compound; symmetry; system; method; remark; result
Ba3Nb2CrO9; P-3m1; -; HSE06; -; "average DOS within approximately ±0.4 eV of the Fermi level 0.114 states/eV per atom; spin polarization P close to the Fermi level -94.23 %; largest on-site spin moment 2.508 Bohr magnetons"
CaPtAl4; Cmcm; (110) surface, 4.0 Å film; r2SCAN+SOC; doubtful; average DOS within approximately ±0.2 eV of the Fermi level 0.501 states/eV per atom
Hf2TaNb3C6; P-3m1; neutral Nb vacancy (site 2 of 2), 48-atom cell, from the pure elements; PBEsol; doubtful; formation energy 5.40 eV
Ta8Rh; I4/mmm; -; PBEsol; -; "average DOS within approximately ±0.2 eV of the Fermi level 0.848 states/eV per atom; G_Hill 76.89 GPa; Hill-averaged Young's modulus 206.6 GPa; single-crystal elastic constant C11 329.3 GPa; single-crystal elastic constant C12 163.9 GPa; single-crystal elastic constant C13 174.3 GPa"